Task: estimate the transition-state theory on ωB97M-V//r²SCAN+rVV10 result for the reaction O-H* + MoO2(acac)2 → O-MoO(OH)(acac)2* (MoO2(acac)2 = bis(acetylacetonato)dioxomolybdenum) on amorphous TiO2 with 4.1 OH/nm² (at a gas pressure of 10 Pa, in a 1.46 nm² simulation cell) (remark: r2SCAN+rVV10 missed its lab check on sticking probabilities; a higher saddle may lie on the way; a lower path may exist; a lower, reacted state exists; one patch of a glass that a learned potential made; with estimated vibrations).
Answer: log10 of the first-order rate constant for reaction of the adsorbed species, in s⁻¹, at 250 °C -1.1

Task: estimate the transition-state theory on HSE06-D3(BJ)//r²SCAN+rVV10 result for the reaction Mo(cht)(CO)3 → Mo(cht)(CO)2* + CO (Mo(cht)(CO)3 = tricarbonyl(cycloheptatriene)molybdenum) at a full inhibitor layer of aniline (bound by aniline + OH* → C6H6N* + H2O; 4.5 per nm²), less one molecule per cell, on amorphous Al2O3 with 7.2 OH per nm² (1.11 nm² cell, gas at 10 Pa) (remark: not checked against measurements; from a constrained structure, not a true saddle; one patch of a glass that a learned potential made; the slab has a lower form; with estimated vibrations).
Answer: log10 of the first-order rate constant for reaction of the adsorbed species, in s⁻¹, at 250 °C -34.8

Q: What does transition-state theory on ωB97M-V//r²SCAN+rVV10 give for the reaction O-H* + MoO2Cl2 → O-MoO2Cl* + HCl at a full inhibitor layer of butanethiol (bound by BuSH + OH* → C4H9S* + H2O; 4.1 per nm²), less one molecule per cell, on OH-terminated a-WO3 (4.1 OH/nm²) as a model for tungsten native oxide (at a gas pressure of 10 Pa, in a 1.46 nm² simulation cell) (remark: not checked against measurements; one patch of a glass that a learned potential made; with estimated vibrations)?
A: The log10 of the first-order rate constant for reaction of the adsorbed species, in s⁻¹, at 400 °C is 3.4.

Q: What does transition-state theory on optB88-vdW//r²SCAN+rVV10 give for the reaction [C11H19O2]* + HfCp(NMe2)3 → NMe2* + [C11H19O2]Hf(C5H5)(NMe2)2* (HfCp(NMe2)3 = (cyclopentadienyl)tris(dimethylamido)hafnium) at a full inhibitor layer of 2,2,6,6-tetramethyl-3,5-heptanedione (enol) (bound by Hthd + OH* → C11H19O2* + H2O; 1.7 per nm²) on amorphous HfO2 with 6.7 OH/nm² (at a gas pressure of 10 Pa, in a 1.19 nm² simulation cell) (remark: not checked against measurements; from a constrained structure, not a true saddle; one patch of a glass that a learned potential made; with estimated vibrations)?
A: The log10 of the first-order rate constant for reaction of the adsorbed species, in s⁻¹, at 250 °C is -36.1.

Task: estimate the transition-state theory on HSE06-D3(BJ)//r²SCAN+rVV10 result for the reaction Ru(dmbd)(CO)3 → Ru(dmbd)(CO)2* + CO (Ru(dmbd)(CO)3 = tricarbonyl(2,3-dimethylbutadiene)ruthenium) at a full inhibitor layer of trimethoxy(propyl)silane (bound by Si(nPr)(OMe)3 + H* → SiC5H13O2* + CH4O; 2.8 per nm²) on amorphous SiO2 with 4.1 OH per nm² (1.45 nm² cell, gas at 10 Pa) (remark: not checked against measurements; from a constrained structure, not a true saddle; one patch of a glass that a learned potential made; the slab has a lower form; with estimated vibrations).
Answer: log10 of the first-order rate constant for reaction of the adsorbed species, in s⁻¹, at 250 °C -40.3

Task: estimate the transition-state theory on rev-vdW-DF2//r²SCAN+rVV10 result for the reaction [C2H3N3]* + Mo(CO)6 → [C2H3N3]Mo(CO)5* + CO at a full inhibitor layer of 1,2,4-triazole (bound by triazole → C2H3N3*; 2.6 per nm²) on clean molybdenum (110) surface (at a gas pressure of 10 Pa, in a 1.54 nm² simulation cell) (remark: not checked against measurements; from a constrained structure, not a true saddle; with estimated vibrations).
Answer: log10 of the first-order rate constant for reaction of the adsorbed species, in s⁻¹, at 250 °C 1.9

Q: What does transition-state theory on HSE06-D3(BJ)//r²SCAN+rVV10 give for the reaction N-H* + Ru(tmm)(CO)3 → N-Ru(CO)3(tmm·H)* (Ru(tmm)(CO)3 = tricarbonyl(trimethylenemethane)ruthenium) at a full inhibitor layer of acetylacetone (enol) (bound by Hacac + NH2* → C5H7O2* + NH3; 3.4 per nm²) on amorphous Si3N4 with surface densities of 4.3 NH2 and 4.3 NH per nm² (at a gas pressure of 10 Pa, in a 1.16 nm² simulation cell) (remark: not checked against measurements; from a constrained structure, not a true saddle; its edge-sharing tetrahedra may be unusually reactive; one patch of a glass that a learned potential made; the slab has a lower form; with estimated vibrations)?
A: The log10 of the first-order rate constant for reaction of the adsorbed species, in s⁻¹, at 250 °C is -27.2.

Q: What does transition-state theory on rev-vdW-DF2//r²SCAN+rVV10 give for the reaction MoOF4 → MoOF3* + F* at a full inhibitor layer of acetic acid (bound by AcOH → C2H3O2* + ½ H2; 5.6 per nm²) on bare TiN(100) (1.78 nm² cell, gas at 10 Pa) (remark: not checked against measurements; each molecule is taken to wait as the bound ion; from a constrained structure, not a true saddle; its electronic state is in doubt; the adsorbed precursor is ionized, so this holds only at about one per cell; the inhibitors move aside, over an unknown barrier; with estimated vibrations)?
A: The log10 of the first-order rate constant for reaction of the adsorbed species, in s⁻¹, at 400 °C is 1.4.

Q: What does transition-state theory on optB88-vdW//r²SCAN+rVV10 give for the reaction [C3H8N]* + Hf(NMe2)4 → NMe2* + [C3H8N]Hf(NMe2)3* (Hf(NMe2)4 = tetrakis(dimethylamido)hafnium) at a full inhibitor layer of trimethylamine (bound by NMe3 → C3H8N* + ½ H2; 3.2 per nm²) on clean ruthenium (0001) surface (at a gas pressure of 10 Pa, in a 1.57 nm² simulation cell) (remark: not checked against measurements; from a constrained structure, not a true saddle; the true top may be higher; with estimated vibrations)?
A: The log10 of the first-order rate constant for reaction of the adsorbed species, in s⁻¹, at 250 °C is -2.9.

Q: What does transition-state theory on HSE06-D3(BJ)//r²SCAN+rVV10 give for the reaction O-H* + Ru(tmm)(CO)3 → O-Ru(CO)3(tmm·H)* (Ru(tmm)(CO)3 = tricarbonyl(trimethylenemethane)ruthenium) at a full inhibitor layer of acetic acid (bound by AcOH + OH* → C2H3O2* + H2O; 5.6 per nm²), less one molecule per cell, on Cu2O(100) with 5.6 bridging OH/nm² (model of native copper oxide) (at a gas pressure of 10 Pa, in a 1.43 nm² simulation cell) (remark: not checked against measurements; other bonds change too; with estimated vibrations)?
A: The log10 of the first-order rate constant for reaction of the adsorbed species, in s⁻¹, at 250 °C is -7.4.

Task: estimate the transition-state theory on rev-vdW-DF2//r²SCAN+rVV10 result for the reaction MoCl5 → MoCl4* + Cl* at a full inhibitor layer of butylphosphonic acid (bound by BuPO3H2 + OH* → PC4H10O3* + H2O; 4.7 per nm²) on amorphous Ta2O5 with 4.7 OH per nm² (1.27 nm² cell, gas at 10 Pa) (remark: not checked against measurements; from a constrained structure, not a true saddle; one patch of a glass that a learned potential made; the slab has a lower form; with estimated vibrations).
Answer: log10 of the first-order rate constant for reaction of the adsorbed species, in s⁻¹, at 400 °C -29.3

Task: estimate the transition-state theory on rev-vdW-DF2//r²SCAN+rVV10 result for the reaction [C4H9S]* + Hf(MeCp)2Me(OMe) → Me* + [C4H9S]Hf(MeCp)2(OMe) (Hf(MeCp)2Me(OMe) = methoxo(methyl)bis(methylcyclopentadienyl)hafnium) at a full inhibitor layer of butanethiol (bound by BuSH → C4H9S* + ½ H2; 6.1 per nm²), less one molecule per cell, on clean copper (111) surface (at a gas pressure of 10 Pa, in a 1.48 nm² simulation cell) (remark: not checked against measurements; from a constrained structure, not a true saddle; with estimated vibrations).
Answer: log10 of the first-order rate constant for reaction of the adsorbed species, in s⁻¹, at 250 °C -30.3

Q: What does transition-state theory on rev-vdW-DF2//r²SCAN+rVV10 give for the reaction Ru(EtCp)2 → Ru(EtCp)* + EtCp* (Ru(EtCp)2 = bis(ethylcyclopentadienyl)ruthenium) at a full inhibitor layer of acetic acid (bound by AcOH → C2H3O2* + ½ H2; 7.4 per nm²), less one molecule per cell, on bare W(110) (1.48 nm² cell, gas at 10 Pa) (remark: not checked against measurements; from a constrained structure, not a true saddle; the inhibitors move aside, over an unknown barrier; with estimated vibrations)?
A: The log10 of the first-order rate constant for reaction of the adsorbed species, in s⁻¹, at 250 °C is -78.3.